Calculated properties

crystal & symmetry & method & V/N [A^3/atom] \\
\hline
F6Rb3Rh & C2/m & r²SCAN & 18.7 \\
Am2BaS4 & Pnma & r2SCAN+rVV10 & 26.3 \\
K2TlInI4 & P2/m & r2SCAN+rVV10 & 42.5 \\
CsEuHgSe3 & Cmcm & r2SCAN+rVV10 & 31.9 \\